{"compound": "amorphous indium gallium zinc oxide with an atomic ratio of In:Ga:Zn = 1:2:1", "system": "O atom (bonded to 1 In, 2 Ga and 1 Zn; 2.60 Å from the defect) at interstitial H (charge -1; as H on metal; nearest metals Zn at 1.7 Å, Ga at 1.9 Å, Ga at 2.5 Å, Ga at 2.8 Å and Zn at 3.1 Å)", "method": "DFT (r2SCAN)", "remark": "not checked against measurements; a learned potential made the glass; usually not the lowest form at this charge; includes a lasting rearrangement of the glass; without the cell's charged background, about 0.2 eV higher per unit of positive charge; with the core hole its sign may differ", "initial-state O 1s binding-energy shift (relative to its element's mean in the defect-free film) [eV]": 0.04, "initial-state O 1s binding-energy shift (relative to the same atom without the defect) [eV]": -0.18}
{"compound": "bond scission of adsorbed Mo(PF3)6 that gives Mo(PF3)5* and PF3* on the Si-terminated (110) surface of Mo3Si", "method": "harmonic transition-state theory on r2SCAN+rVV10//rev-vdW-DF2", "remark": "the same calculation in rev-vdW-DF2 missed its lab check on barriers", "log10 of the forward rate constant in s⁻¹ (200 °C)": -1.7, "log10 of the forward rate constant in s⁻¹ (300 °C)": 0.9, "log10 of the forward rate constant in s⁻¹ (400 °C)": 2.8, "log10 of the reaction probability per collision from the gas (300 °C)": -12.2}
{"compound": "β-Si3N4(0001) with 6.0 F and 6.0 NH per nm²", "system": "surface Si atom (bonded to 3 N, and to O of the adsorbate; 1.2 Å below the adsorbate-free surface's top heavy atom) beside reacted Hf(OMe)4 (turned into C4H12FHfO4 (with F from the slab, on Si)), coverage 0.67 per nm²", "method": "r2SCAN ΔSCF on r2SCAN+rVV10 geometries", "remark": "its lab check passed, but had no case like this; other products may be lower", "core-level Si 2p3/2 binding energy (from the vacuum level of the adsorbate-free surface, calibrated to one measured line) [eV]": 107.28, "core-level Si 2p3/2 binding-energy shift (relative to the substrate's own line) [eV]": 0.49, "initial-state part of the Si 2p3/2 shift (relative to the substrate's own line) [eV]": 0.26, "final-state (screening) part of the Si 2p3/2 shift (relative to the substrate's own line) [eV]": 0.23}
{"compound": "hydroxylated rutile SnO2(110), with 4.7 terminal OH and 4.7 bridging OH per nm²", "system": "surface O atom (bonded to H and Sn, and to Hf of the adsorbate; 0.1 Å above the adsorbate-free surface's top heavy atom) beside the adsorbed product of the step O-H* + HfCl4 → O-HfCl3* + HCl, coverage 0.78 per nm²", "method": "HSE06 ΔSCF on r2SCAN+rVV10 geometries", "remark": "its lab check passed, but had no case like this; the product may have lower forms", "core-level O 1s binding energy (from the vacuum level of the adsorbate-free surface, calibrated to one measured line) [eV]": 537.43, "core-level O 1s binding-energy shift (relative to the substrate's own line) [eV]": 1.40}
{"compound": "amorphous SiCN:H with a hydrogen content of 39 at.% (simulation cell Si36N22C28H54)", "system": "reaction Si-C + H2S → Si-SH + H-C of one molecule with one Si-C bond, at one 1.84 Å bond picked as typical, with the attacked Si bonded to 2 N and 2 C, and the leaving C to 2 H and 2 Si at angles of 106°, 113° and 114° to the bond, before the molecule comes", "method": "r2SCAN+rVV10", "remark": "the glass is a bond-switching model", "Bader charge of the attacked Si [e]": 2.92, "Bader charge of the leaving C [e]": -1.45}
{"compound": "intermediate in the aqueous cleavage of the Si-O bond of Si(OH)-O at a bridgehead of the cage Si(OSiH2O)3SiH (a cluster model of SiO2) by H3PO4", "system": "3 further explicit waters, etchant at 1 mol/L, associative path; at this point: adduct", "method": "B3LYP-D4/C-PCM", "Si-O distance (bond to the leaving group) [Å]": 1.745}
{"compound": "amorphous HfO2 with 6.7 OH per nm²", "system": "O atom (bonded to H and C, and to Hf of the surface; donating an H bond to O) of intact adsorbed hexafluoroacetylacetone (enol), coverage 0.84 per nm²", "method": "HSE06 ΔSCF on r2SCAN+rVV10 geometries", "remark": "not checked against measurements; one small patch, and a learned potential made the glass; at best metastable, as a reacted form is lower; a bond of the surface opens", "core-level O 1s binding-energy shift (relative to O bonded to H and C in gaseous Hhfac) [eV]": -2.23}
{"compound": "SOCl2 adsorbed on Si(100)-(2×1), with one OH and one H on each dimer, and every OH on the same side of the row", "system": "coverage 0.85 per nm², intact", "method": "RPBE-D3//r2SCAN+rVV10", "remark": "not checked against measurements; at best metastable, as a reacted form is lower in r2SCAN+rVV10", "adsorption energy (negative if bound) [eV]": -0.42}
{"compound": "Hf0.5Zr0.5O2:Ce (Pca2₁, Ce on 25% of cation sites)", "system": "stress-free, one quasi-random Hf12Zr12Ce8O64 cell, single domain, axis 1 the long one and 3 along the polarization as counted from fluorite", "method": "DFT-LDA", "remark": "not checked against measurements; the polar phase is strongly distorted; functionals disagree widely", "piezoelectric constant e33 [C/m²]": -0.63}
{"compound": "gaseous Ta(NtBu)(OH)3", "system": "name: (tert-butylimido)trihydroxotantalum", "method": "PBE0-D3(BJ)//ωB97X-D3(BJ)", "remark": "not checked against measurements; the ion is at best metastable", "adiabatic electron affinity [eV]": -0.35, "anion vertical detachment energy [eV]": 1.04}
{"compound": "loss of one H atom from adsorbed CH2NH to the Co(0001) surface, leaving CH2N* and H*", "method": "r2SCAN+rVV10//rev-vdW-DF2", "remark": "the same calculation in rev-vdW-DF2 missed its lab check", "activation barrier from the adsorbed reactant [eV]": 0.88, "energy of the transition state relative to the gas-phase reactant [eV]": -0.82}
{"compound": "bare (110) face of tungsten", "system": "reaction C5H7O2* + NH3 → Hacac + NH2* at a full inhibitor layer of acetylacetone (enol) (bound by Hacac → C5H7O2* + ½ H2; 2.7 per nm²), 1.48 nm² cell", "method": "optB88-vdW//r2SCAN+rVV10", "remark": "r2SCAN+rVV10 missed its lab check on layers' densities and losses", "activation barrier (from the adsorbed state) [eV]": 0.90, "transition-state energy (relative to the separated reactants) [eV]": 0.55, "reaction energy (from the separated reactants to the adsorbed products) [eV]": 0.20, "reaction energy (from the separated reactants to the separated products) [eV]": 1.70, "desorption energy of the gaseous product [eV]": 1.50}
{"compound": "Si(001)-(2×1):H surface, apart from the reacting sites", "system": "reaction Ge2H6(g) → GeH3* + GeH3* (dissociative adsorption; GeH3 goes to the Si atom and GeH3 to the Ge atom) at the two atoms of one dimer (bare Si and bare Ge), 2.36 nm² cell", "method": "HSE06-D3(BJ)//r2SCAN+rVV10", "remark": "not checked against measurements", "adsorption energy before reaction (negative if bound) [eV]": -0.70, "reaction energy (from the separated reactants to the product, at the best site found) [eV]": -2.64}
{"compound": "bare (110) face of molybdenum", "system": "TaCl5 adsorbed on a full inhibitor layer of aniline (bound by aniline → C6H6N* + ½ H2; 2.6 per nm²), 1.54 nm² cell", "method": "transition-state theory on optB88-vdW//r2SCAN+rVV10", "remark": "not checked against measurements; with estimated vibrations", "Arrhenius activation energy of molecular desorption (400 °C) [eV]": 0.90, "log10 of the rate constant of molecular desorption in s⁻¹ (250 °C)": 9.0, "log10 of the rate constant of molecular desorption in s⁻¹ (400 °C)": 10.9, "log10 of the rate constant of molecular desorption in s⁻¹ (550 °C)": 12.1}
{"compound": "an adatom of Sb on free-standing monolayer 1T-SnSe2", "method": "rev-vdW-DF2", "remark": "a further charge may be stable", "most stable charge with Fermi level in mid gap [e]": 1}
{"compound": "NHNH_ad → 2 NH_ad on Hf/N-terminated HfN(100)", "method": "rev-vdW-DF2", "remark": "not checked against measurements; the program warned about an electronic state", "reaction energy (each species adsorbed separately) [eV]": -0.41}
{"compound": "Hf9Ni11", "space_group": "I4/m", "system": "r2SCAN structure", "method": "hybrid DFT (HSE06)", "ballistic conductance per area (across the (001) plane) [×10¹⁵ S/m²]": 0.305, "ballistic conductance per area (across the (100) plane) [×10¹⁵ S/m²]": 0.294, "ballistic conductance per area (across the (110) plane) [×10¹⁵ S/m²]": 0.291, "ballistic conductance per area (across the (101) plane) [×10¹⁵ S/m²]": 0.312, "ballistic conductance per area (across the (111) plane) [×10¹⁵ S/m²]": 0.309}
{"compound": "low-density non-crystalline InGaZnO4 (mass density 5.53 g/cm³)", "system": "Zn atom (bonded to 4 O; 1.99 Å from the defect) at an O vacancy (charge +2; the missing O was bonded to 2 In, 1 Ga and 1 Zn; nearest metals Ga at 2.0 Å, Zn at 2.0 Å, In at 2.2 Å, In at 2.7 Å and In at 2.8 Å)", "method": "DFT (r2SCAN)", "remark": "not checked against measurements; a learned potential made the glass; without the cell's charged background, about 0.2 eV higher per unit of positive charge; with the core hole its sign may differ", "initial-state Zn 1s binding-energy shift (relative to its element's mean in the defect-free film) [eV]": 0.53, "initial-state Zn 1s binding-energy shift (relative to the same atom without the defect) [eV]": 0.59}
{"compound": "cyclo[CCCCHCHCH] adsorbed on Si/Ti-terminated C54-TiSi2(131) (axes a < b < c)", "method": "optB88-vdW//rev-vdW-DF2", "remark": "the same calculation in rev-vdW-DF2 missed its lab check", "formation energy (against CH4(g) and H2(g)) [eV]": 6.58}
{"compound": "low-cristobalite SiO2 (101) facet terminated by single silanols at 4.9/nm²", "system": "Cl atom (in Cl3HTa; bonded to Ta; Cl-Ta 2.35 Å; one of 2 alike) of the adsorbed product of the step O-TaCl4* + SiH4 → O-TaHCl3* + SiH3Cl (earlier: TaCl5 binds at O-H and loses Cl as HCl), coverage 0.61 per nm²", "method": "r2SCAN ΔSCF on r2SCAN+rVV10 geometries", "remark": "not checked against measurements; the product may have lower forms", "core-level Cl 2p3/2 binding-energy shift (relative to Cl bonded to Ta in gaseous TaCl5, the mean over its unlike such atoms) [eV]": -1.07, "initial-state part of the Cl 2p3/2 shift (relative to Cl bonded to Ta in gaseous TaCl5, the mean over its unlike such atoms) [eV]": -0.57, "final-state (screening) part of the Cl 2p3/2 shift (relative to Cl bonded to Ta in gaseous TaCl5, the mean over its unlike such atoms) [eV]": -0.50}
{"compound": "Sr2TiO4:Ba (Ruddlesden-Popper structure, 2 Ba in place of Sr per 4 f.u.)", "system": "lowest arrangement found, stress-free, space group Pmma, the ideal Ruddlesden-Popper cell's axes a ≤ b, single domain at 0 K and fixed strain", "method": "r2SCAN+rVV10 with PBEsol's Born charges and ε∞", "remark": "this method missed its lab check", "permittivity between fields of ±1 MV/cm (along b)": 91.9, "polarization induced by 1 MV/cm (along b) [μC/cm²]": 8.05, "energy density stored at 1 MV/cm (along b) [J/cm³]": 3.75}
{"compound": "reaction Ir(Cp)* + H* → Ir* + CpH* on Si-terminated IrSi(011) (axes b < a < c)", "method": "harmonic transition-state theory on RPBE//rev-vdW-DF2", "remark": "only an estimate, as no saddle converged", "log10 of the forward rate constant in s⁻¹ (200 °C, per site at unit coverages)": -19.1, "log10 of the forward rate constant in s⁻¹ (300 °C, per site at unit coverages)": -13.8, "log10 of the forward rate constant in s⁻¹ (400 °C, per site at unit coverages)": -10.0, "log10 of the backward rate constant in s⁻¹ (300 °C, per site at unit coverages)": 1.2}
{"compound": "O vacancy near the interface of HfO2 on SiO2 on Si(001)", "system": "2.6 Å into the amorphous SiO2 from interface 3, the second interface of SiO2 with HfO2, at a site bonded to 1 Hf + 1 Si, Fermi level at the VBM of Si, against O2 molecules", "method": "DFT (r2SCAN)", "remark": "one site in one model; not checked against measurements", "formation energy (charge +2) [eV]": 6.31, "formation energy (charge +1) [eV]": 6.28, "formation energy (charge 0) [eV]": 6.45}
{"compound": "gaseous IrI3", "system": "name: iridium triiodide", "method": "ωB97M-V//ωB97X-D3(BJ)", "remark": "a ground state's spin is unsure", "electronic energy of the triplet relative to the singlet [eV]": 0.01, "electronic energy of the quintet relative to the singlet [eV]": 0.22}
{"compound": "shorted parallel-plate capacitor made of (0001)-oriented WZ Al0.67Sc0.33N and (111)-oriented, titanium-terminated TiN electrodes", "system": "8 cation planes thick, ordered alloy with zigzag chains of the rarer cation, at +1% biaxial strain, rock-salt TiN strained to fit the film, abrupt single-domain model", "method": "HSE06 band edges on the r2SCAN+rVV10 line-up", "remark": "this method missed its lab check", "electron barrier (interface that the polarization points away from) [eV]": 0.94, "electron barrier (interface that the polarization points toward) [eV]": 1.98, "hole barrier (interface that the polarization points away from) [eV]": 3.22, "hole barrier (interface that the polarization points toward) [eV]": 2.18}
{"compound": "amorphous indium gallium zinc oxide with an atomic ratio of In:Ga:Zn = 1:4:1", "system": "Ga atom (neighbours O at 1.83, 1.86 and 1.92 Å; H at 1.55 Å; nearest metal Zn at 2.95 Å; 1.55 Å from the defect) at interstitial H (charge -1; as H on metal; nearest metals Ga at 1.6 Å, Ga at 2.9 Å, Ga at 3.1 Å, In at 3.2 Å and In at 3.2 Å)", "method": "DFT (r2SCAN)", "remark": "not checked against measurements; a learned potential made the glass; usually not the lowest form at this charge; includes a lasting rearrangement of the glass; without the cell's charged background, about 0.2 eV higher per unit of positive charge; with the core hole its sign may differ", "initial-state Ga 1s binding-energy shift (relative to its element's mean in the defect-free film) [eV]": -0.31, "initial-state Ga 1s binding-energy shift (relative to the same atom without the defect) [eV]": -0.55}
{"compound": "one molybdenum atom on free-standing monolayer 1H-WS2 with one tungsten vacancy", "system": "where it lands, in a periodic sheet of 80 atoms", "method": "HSE06+rVV10 on r2SCAN+rVV10 geometries", "highest filled level relative to the vacuum (on the atom's side) [eV]": -6.20, "lowest empty level relative to the vacuum (on the atom's side) [eV]": -3.87}
{"compound": "the gas-phase dissociation W(C2H4)(CO)4 → W(C2H4)(CO)3 + CO", "method": "ωB97M-V//ωB97X-D3(BJ)", "remark": "not checked against measurements", "bond dissociation energy at 0 K [eV]": 1.85}
{"compound": "hydroxylated monoclinic ZrO2(-111) with 4.5 bridging OH per nm² and atomic Cl adsorbed", "system": "coverage 0.75 per nm²", "method": "r2SCAN+rVV10", "net Bader charge on the adsorbate [e]": -0.74, "vacuum level shift on adsorption [eV]": 0.51, "magnitude of the adsorbate's Hirshfeld spin moment [μB]": 0.02}
{"compound": "isolated neutral Sc–Zn diatomic system", "system": "lowest electronic state found, relative to the separate atoms", "method": "scalar-relativistic CCSD(T)", "remark": "not checked against measurements", "interaction energy (0.2 Å apart) [eV]": 11555.5, "interaction energy (0.25 Å apart) [eV]": 7032.8, "interaction energy (0.3 Å apart) [eV]": 4529.8, "interaction energy (0.35 Å apart) [eV]": 3082.0, "interaction energy (0.4 Å apart) [eV]": 2196.6, "interaction energy (0.45 Å apart) [eV]": 1600.0}
{"compound": "gas-phase reaction Mo(NEtMe)6 + H2O → Mo(NEtMe)5(OH) + HNEtMe", "method": "ωB97M-V//PBE0-D3(BJ)", "remark": "not checked against measurements; the barrier from the reactants' complex may be much higher", "activation enthalpy at 298 K (one step, from separated reactants) [kJ/mol]": 188.6, "Gibbs energy of activation at 298 K and 1 bar (one step, from separated reactants) [kJ/mol]": 245, "Gibbs energy of activation at 500 K and 1 bar (one step, from separated reactants) [kJ/mol]": 282, "Gibbs energy of activation at 700 K and 1 bar (one step, from separated reactants) [kJ/mol]": 319}
{"compound": "Cu2O(100) slab with 5.6 bridge-bonded OH per nm² (native Cu oxide model)", "system": "MoCl5 adsorbed on a full inhibitor layer of (dimethylamino)trimethylsilane (bound by SiMe3(NMe2) + H* → SiC3H9* + C2H7N; 2.8 per nm²), less one molecule per cell,, 1.43 nm² cell", "method": "r2SCAN+rVV10", "remark": "not checked against measurements", "molecular adsorption energy (negative if bound) [eV]": -2.44}